Simulation summary

Task: estimate the r2SCAN result for an O atom (bonded to 1 In, 1 Ga and 1 Zn; to 1 In, 1 Ga and 2 Zn without the defect; 2.56 Å from the defect) at an O vacancy (charge +2; the missing O was bonded to 1 In, 1 Ga and 1 Zn; nearest metals Zn at 2.3 Å, In at 3.3 Å, Ga at 3.3 Å and In at 3.6 Å) in amorphous InGaZnO4 of low density (4.75 g/cm³) (remark: such values missed their lab check; a learned potential made the glass).
Answer: quadrupole coupling C_Q of ¹⁷O -3.45 MHz and field-gradient asymmetry η 0.67

Task: estimate the ωB97M-V/SMD//B3LYP-D4 result for aqueous-phase Si–O bond cleavage by H2O in a Si(CH3)2F-OSiH3 cluster model of low-k organosilicate glass (3 further explicit waters, in pure water, associative path) (remark: this method missed its lab check).
Answer: Gibbs energy of the reactant complex relative to the separated reactants (25 °C) 26.4 kJ/mol, Gibbs energy of the first transition state relative to the separated reactants (Si-O forms and 2 H transfers, 25 °C) 107.2 kJ/mol, Gibbs energy of the intermediate relative to the separated reactants (adduct, 25 °C) 94.8 kJ/mol and Gibbs energy of the product complex relative to the separated reactants (25 °C) 30.0 kJ/mol

Task: estimate the r2SCAN on HSE06 geometries result for Fe at an interstitial site in diamond cubic Si (charge +1, spin 3/2, about C3v symmetry, nucleus: Fe with 10 Si at 2.42 to 2.80 Å, part of the defect and with the most spin) (remark: transition-metal guests' couplings missed their lab check; the orbital term is left out, and may be large).
Answer: isotropic ⁵⁷Fe hyperfine coupling a -9.89 MHz and axial ⁵⁷Fe hyperfine coupling b (A∥ = a + 2b) 1.77 MHz

Task: estimate the scalar-relativistic PBE0 result for a single gas-phase pair of neutral B and Ne atoms (lowest electronic state found, head-on collision, by centre-of-mass energy) (remark: not checked against measurements).
Answer: distance of closest approach (at 1000 eV) 0.2221 Å and distance of closest approach (at 3000 eV) 0.1202 Å

Task: estimate the transition-state theory on HSE06-D3(BJ)//r2SCAN+rVV10 result for the reaction OH* + H2 → H* + H2O on amorphous MoO3 surface bearing 4.1 OH groups per square nanometer, a model of the native oxide on Mo metal (1.46 nm² cell, gas at 10 Pa) (remark: not checked against measurements; one patch of a glass that a learned potential made; other bonds change too).
Answer: Arrhenius activation energy of desorption of the gaseous product (250 °C) 0.84 eV and log10 of the rate constant of desorption of the gaseous product in s⁻¹ (250 °C) 8.8

Q: What does HSE06 give for the P–H complex (P_Si–H_i) in sinoite (Si2N2O) (charge -1, spin 1/2, about C1 symmetry) (remark: this charge is never the stable one)?
A: The net spin on all the H atoms is 0.00 electrons, the net spin on all the N atoms is 0.20 electrons, the net spin on all the O atoms is 0.08 electrons, the net spin on all the P atoms is 0.68 electrons and the net spin on all the Si atoms is 0.04 electrons.

Q: What does ωB97M(2)//PBE0-D3(BJ) give for the gas-phase reaction [Ti(OEt)4]2 → 2 Ti(OEt)4 (remark: not checked against measurements)?
A: The dissociation enthalpy at 298 K is 127.7 kJ/mol.

Task: estimate the ωB97X-D3(BJ) result for gaseous Ru(MeCp)(dmpd)⁺ (doublet, cation of: (2,4-dimethylpentadienyl)(methylcyclopentadienyl)ruthenium).
Answer: Hirshfeld charge on the Ru atom 0.47 e, Hirshfeld charge on the methylcyclopentadienyl ligand 0.25 e, Hirshfeld charge on the 2,4-dimethylpentadienyl ligand 0.28 e, Hirshfeld spin population on the Ru atom 0.74, Hirshfeld spin population on the methylcyclopentadienyl ligand 0.09 and Hirshfeld spin population on the 2,4-dimethylpentadienyl ligand 0.18

Q: What does B2GP-PLYP-D3(BJ)//ωB97X-D3(BJ) give for the gas-phase dissociative ionization e⁻ + FeCpEt(CO) → FeCpEt⁺ + CO + 2 e⁻ (remark: not checked against measurements; a ground state's spin is unsure; spin-contaminated; a structure keeps a stray imaginary mode)?
A: The thermochemical threshold energy at 0 K is 8.98 eV.

Q: What does HSE06 give for H_i near the Si3N4/GaN interface, both polar faces of GaN (0.0 Å into the amorphous Si3N4 from interface 2, the N face, (000-1), of GaN against Si3N4, bonded to 1 N at charge +1, bonded to 1 N at charge -1) (remark: one site in one model; the H stays a proton, with its electrons on the stack's own atoms)?
A: The net spin moment (charge state 0) is 1 μB, the length of the H atom's shortest bond, to N (charge state 0) is 1.016 Å, the intrinsic atomic orbital (IAO) charge of the H atom (charge state 0) is 0.29 e and the largest Hirshfeld spin of one atom, on Si (charge state 0) is 0.50 μB.

Q: What does r2SCAN+rVV10 give for trifluoroacetylacetone (enol) adsorbed on α-cristobalite SiO2(101) with 4.9 single silanols per nm² (coverage 0.61 per nm², intact) (remark: this method missed its lab check)?
A: The adsorption energy (negative if bound) is -0.91 eV.

Task: estimate the PBE0-D3(BJ)/SMD//B3LYP-D4 result for the aqueous cleavage of the Zn-O bond of Zn(OH)(H2O)2-OSn(OH)3 (a cluster model of an oxide of In, Ga, Zn or Sn, such as IGZO or ITO) by acid hydrolysis with H3O⁺ (3 further explicit waters, etchant at 1 mol/L, hydrolysis) (remark: this method missed its lab check; the change with temperature is unreliable; a structure keeps a stray imaginary mode; the metal has fewer neighbors than in many solids, so may react far more easily than its film; the metal may hold too few waters; ωB97M-V's barriers on metals are below measured ones; forms with a further bridge, which can be much lower, were left out).
Answer: log10 of the Eyring rate per bond in s⁻¹ (80 °C, 1 mol/L of etchant) 8.0 and log10 of the Eyring rate per bond in s⁻¹ (160 °C, 1 mol/L of etchant) 8.5

Q: What does rev-vdW-DF2 give for cyclo[C(CH2CH2)CH(O)CHCHCHCH] adsorbed on Ru(10-15)?
A: The shortest bond from adsorbate C to surface Ru is 2.09 Å, the shortest bond from adsorbate O to surface Ru is 2.11 Å, the longest C-C bond length within the adsorbate is 1.53 Å and the C-O bond length within the adsorbate is 1.45 Å.

Task: estimate the r2SCAN-D4//rev-vdW-DF2 result for the sublimation Zn4(C5H9O)4(Et)4(s) → Zn4(C5H9O)4(Et)4(g) (C5H9O has SMILES [O-]C1CCCC1) (molecular crystal, space group P21, 2 formula units per primitive cell) (remark: the same calculation in rev-vdW-DF2 missed its lab check on differences between like compounds).
Answer: static sublimation energy (no vibrations) 164.2 kJ/mol, sublimation enthalpy at 298 K (estimated as the static energy minus 2RT) 159.2 kJ/mol and D4 dispersion part of the static sublimation energy 116.3 kJ/mol

Q: What does HSE06 (partly with r2SCAN force constants) + T-matrix and Boltzmann transport give for As substituting for Ga in α-Ga2O3 (space group R-3c) (neutral, 1e20 defects/cm³) (remark: the same calculation in r2SCAN missed its lab check; may not be converged in the phonon mesh)?
A: The lattice thermal conductivity at 300 K (perpendicular to c) is 11.8 W/(m K) and the lattice thermal conductivity at 300 K (along c) is 13.4 W/(m K).

Task: estimate the PBE0-D3(BJ) result for the gas-phase reaction Cu(Me-amd)2 → Cu(Me-amd) + Me-amd (Me-amd: N,N'-dimethylacetamidinato).
Answer: Cu-N distance to the leaving ligand in the reactant 1.985 Å, total Wiberg-Mayer bond order to the leaving ligand 0.64, Bader charge on the leaving ligand in the reactant -0.55 e and electronic dissociation energy to unrelaxed fragments 325 kJ/mol

Task: estimate the ωB97M-V//PBE0-D3(BJ) in PySCF result for the gas-phase reaction BH2OH → BHO + H2 (remark: not checked against measurements).
Answer: reaction enthalpy at 298 K 47.8 kJ/mol

Task: estimate the RPBE//rev-vdW-DF2 result for the reaction BH3* + Cl* → BH2* + HCl* on Mo(110) precovered with 8.9 Cl per nm² (1.12 nm² cell) (remark: the layer rearranges into a higher form than its reference, and a lower one may exist).
Answer: activation barrier from the separately adsorbed reactants 0.82 eV and reverse activation barrier from the separately adsorbed products 1.23 eV

Q: What does ωB97M-V/SMD//B3LYP-D4 with no outer waters give for aqueous [MoF2(H2O)4]⁺ (octahedral, quartet)?
A: The intrinsic atomic orbital charge on Mo is 1.56 e, the mean intrinsic atomic orbital charge per F ligand is -0.66 e, the mean intrinsic atomic orbital charge per water ligand is 0.19 e, the intrinsic atomic orbital charge on the most positive H is 0.445 e and the spin population on Mo is 2.80.

Q: What does rev-vdW-DF2 give for Rh(111): cyclo[CCH(O)CH2CH2CCHCH2CH]* → cyclo[CCH(O)CH2CH2CCHCHCH]* + H*?
A: The C-H distance in the transition state (breaking bond) is 1.22 Å, the magnitude of the transition state's imaginary frequency (rigid slab) is 420 cm-1, the net Bader charge on the adsorbate in the transition state is -0.70 e and the zero-point correction to the forward barrier is -0.11 eV.

Q: What does DD-RSH-CAM give for Ag at an interstitial site in tetragonal ZrO2 (remark: a lower state may be missing; less sure for a partly filled d or f shell; this method missed its lab check)?
A: The transition level above valence band (+4/+3) is 1.57 eV, the transition level below conduction band (+4/+3) is 5.10 eV, the transition level above valence band (+3/+1) is 1.86 eV, the transition level below conduction band (+3/+1) is 4.81 eV, the transition level above valence band (+1/-1) is 5.74 eV and the transition level below conduction band (+1/-1) is 0.92 eV.

Q: What does HISS + transition-state theory with a kT/h prefactor give for regular O atom near the a-Al2O3/a-InGa3Zn2O8 interface (1.2 Å into the amorphous Al2O3 from interface 2, total charge +1, reaction: O-H → H on another O, sought towards the channel's middle) (remark: one path at one site in one model; the products have a lower arrangement; not checked against measurements)?
A: The log10 of the zero-point-corrected reverse rate per second (at 125 °C) is -2.5 and the log10 of the zero-point-corrected reverse rate per second (at 400 °C) is 4.1.

Q: What does HSE06 (relaxed in HSE06) give for F_O in amorphous In-Ga-Zn-O (In:Ga:Zn = 10:1:1) (at an O site originally bonded to In at 2.08 Å, Zn at 2.09 Å, In at 2.11 Å, In at 2.52 Å, Fermi level at the conduction band minimum, against ½F2 and ½O2) (remark: a learned potential made the glass; not checked against measurements; one site in one model; may include the glass's own relaxation)?
A: The formation energy (charge +1) is -1.56 eV.

Q: What does ωB97M(2)//PBE0-D3(BJ) give for the gas-phase reaction Zn(mmp)2 → Zn(mmp) + mmp (mmp: 1-methoxy-2-methyl-2-propoxo) (remark: not checked against measurements)?
A: The bond dissociation enthalpy at 298 K is 408.9 kJ/mol.

Task: estimate the rev-vdW-DF2 result for an adlayer of atomic F on Si-terminated MnP-type RhSi(011) (axes b < a < c) (1.58 nm² cell) (remark: the surface itself rearranges; lies above a mixture of thinner and denser layers in rev-vdW-DF2).
Answer: work function (7.6 per nm²) 6.70 eV and mean Bader charge per adsorbate (7.6 per nm²) -0.84 e

Q: What does transition-state theory on r2SCAN+rVV10 give for trichloro(cyclopentadienyl)hafnium adsorbed on a full inhibitor layer of acetylacetone (enol) (bound by Hacac → C5H7O2* + ½ H2; 2.7 per nm²), less one molecule per cell, on bare (110) face of tungsten (1.48 nm² cell) (remark: not checked against measurements; with estimated vibrations)?
A: The Arrhenius activation energy of molecular desorption (250 °C) is 2.46 eV, the log10 of the prefactor of molecular desorption in s⁻¹ (250 °C) is 18.7, the log10 of the rate constant of molecular desorption in s⁻¹ (150 °C) is -10.7, the log10 of the rate constant of molecular desorption in s⁻¹ (250 °C) is -5.1 and the log10 of the rate constant of molecular desorption in s⁻¹ (350 °C) is -1.3.

Q: What does r2SCAN give for Sr substituting for Hf in monoclinic HfO2 (net spin 1 μB at charge -1 and 0 μB at charge -2) (remark: one charge is never the lowest (negative U); this method missed its lab check)?
A: The transition level above valence band (-1/-2) is 0.45 eV and the transition level below conduction band (-1/-2) is 4.14 eV.

Q: What does ωB97M-V//ωB97X-D3(BJ) give for the gas-phase dissociative electron attachment e⁻ + InHMe → InH⁻ + CH3 (remark: not checked against measurements)?
A: The thermochemical threshold energy at 0 K is 0.89 eV.

Task: estimate the ωB97M-V/SMD//B3LYP-D4 with 12 explicit outer waters result for aqueous [Zr(OH)5(H2O)]⁻ (octahedral, singlet).
Answer: mean total intrinsic atomic orbital charge on the outer waters -0.36 e

Task: estimate the transition-state theory on rev-vdW-DF2//r2SCAN+rVV10 result for the reaction N-H* + MoO2(acac)2 → N-MoO2(acac)* + Hacac (MoO2(acac)2 = bis(acetylacetonato)dioxomolybdenum) at a full inhibitor layer of acetylacetone (enol) (bound by Hacac + NH2* → C5H7O2* + NH3; 3.4 per nm²) on a-Si3N4 with 4.3 NH2/nm² and 4.3 NH/nm² (1.16 nm² cell, gas at 10 Pa) (remark: not checked against measurements; from a constrained structure, not a true saddle; its edge-sharing tetrahedra may be unusually reactive; one patch of a glass that a learned potential made; the slab has a lower form; with estimated vibrations).
Answer: log10 of the reaction probability per collision (250 °C) -43.7

Task: estimate the PBEsol on r2SCAN geometries result for an interstitial Ca impurity in hydrogenated silicon carbonitride dielectric (amorphous SiCN:H, [H] = 39 at.%) (charge +2, Fermi level at mid-gap, mean over cells' lowest sites) (remark: not checked against measurements; the glass is a bond-switching model; the glass settled further in some cells).
Answer: solution energy (against bulk Ca) 0.08 eV and solution energy (against a free Ca atom) -2.03 eV

Q: What does ωB97M-V//ωB97X-D3(BJ) give for the splitting of a free TaO2Br molecule into neutral TaO2 and Br fragments (remark: not checked against measurements)?
A: The bond dissociation energy at 0 K is 3.93 eV.